[HSE06 on r²SCAN geometries] glassy InGaZnO₄, O atom (bonded to 3 Ga and 1 Zn at 1.91 to 2.06 Å), non-defective cell, melt-quench realization 2 (remark: such values missed their lab check; a learned potential made the glass): C_Q(¹⁷O) = -2.96 MHz